Calculated properties

* Mn₄Hg₂Se₅Te [P3m1, trigonal]: LDA theoretical band gap 0.0 eV